DFT results

When a missing gallium atom complexed with silicon on the gallium site in α-gallium nitride (charge -1, C1 symmetry, local vibrational mode: the 5th highest of 6 found about its light atoms, in a phonon gap) is calculated with r²SCAN (remark: the defect has a further local mode, which wasn't calculated), the proportion of the vibrational mode's kinetic energy localised on the silicon of the defect is 0.39, the fraction of the mode's kinetic energy on one N atom 1.79 Å from the defect Si atom is 0.10, the fraction of the mode's kinetic energy on an N atom 1.80 Å from the defect's Si (larger fraction of 2 such atoms) is 0.09, the fraction of the mode's kinetic energy on one N atom 1.69 Å from the defect Si atom is 0.07, the fractional contribution to the mode's kinetic energy from the smaller contributor of 2 nitrogen atoms 1.80 Å from the defect's silicon is 0.04 and the modal KE fraction (nearby N, higher value of 2) is 0.04.

We ran r²SCAN on HSE06 geometries on ruthenium on the germanium site in rutile germanium dioxide in P4_2/mnm (charge 0, spin 1, about D2h symmetry, nucleus: Ge with 6 O at 1.88 to 1.91 Å, 3.44 Å from the atom with the most spin, mean of 4 alike) and found that its CQ(⁷³Ge) is 14.5 MHz and its net spin within the atom's Voronoi cell is -0.001 electrons.

We ran RPBE//r²SCAN+rVV10 on the reaction Hf* + 4 F* + 2 H(Me2amd)(g) → Hf vacancy + HfF2(Me2amd)2(g) + 2 HF(g) (Me2amd = N,N'-dimethylacetamidinate) at a top Hf atom (originally bonded to 6 F) on amorphous HfF4 (1.39 nm² cell) (remark: r2SCAN+rVV10 missed its lab check on which materials etch; one site of one small amorphous model) and found that its overall reaction energy per atom removed is 1.93 eV.

We ran r²SCAN on gallium antimonide (GaSb) in F-43m (in uniaxial strain normal to (100), lateral lattice held) and found that its energy relative to the unstrained structure at 1.2% tensile strain is 1.1 meV atom⁻¹, its energy relative to the unstrained structure at 3% tensile strain is 6.8 meV atom⁻¹, its energy relative to the unstrained structure at 6% tensile strain is 26.2 meV atom⁻¹, its energy relative to the unstrained structure at 9% tensile strain is 57.2 meV atom⁻¹, its energy relative to the unstrained structure at 12% tensile strain is 98.5 meV atom⁻¹ and its energy relative to the unstrained structure at 15% tensile strain is 148.5 meV atom⁻¹.

We ran PBE0-D3(BJ)//ωB97X-D3(BJ) on the gas-phase oxidative-addition pathway from Mo(C6H6)(CO)2 + CH3OH to MoH(C6H6)(CH3O)(CO)2 (remark: the same calculation in ωB97M-V missed its lab check on activation energies) and found that its activation enthalpy at 298 K relative to the separated reactants on the singlet surface is 16.6 kJ/mol.

When fluorite PtAl2(110) with 8.1 O atoms per nm², deposited at random and annealed (mean of 2 samples, 148 Å² surface cell) is calculated with r²SCAN, the mean Al–O bond distance across the interface between added atoms and substrate is 1.80 angstrom.

When calcium on the indium site in bixbyite indium oxide in Ia-3 (on the In site with 6 O neighbours at a mean 2.18 Å, net spin 1 μB at charge 0 and 0 μB at charge -1) is calculated with DD-r²SCAN + one-dimensional multiphonon theory with HSE06 coupling (remark: the same atoms are lower as another defect; such values missed their lab check badly, and real capture can be far faster), the direct non-radiative multiphonon capture cross-section for electrons at 300 K, defect initially in charge state 0 is 2.2e-18 cm².

We ran r²SCAN+rVV10//rev-vdW-DF2 on CH3F on the mixed hafnium/nitrogen-terminated HfN (100) surface (remark: the same calculation in rev-vdW-DF2 missed its lab check on binding energies) and found that its ΔG of adsorption at 200 °C and a pressure of 10 Pa, harmonic adsorbate model is 0.47 eV, its ΔG of adsorption at 300 °C and a pressure of 10 Pa, harmonic adsorbate model is 0.68 eV and its ΔG of adsorption at 400 °C and a pressure of 10 Pa, harmonic adsorbate model is 0.88 eV.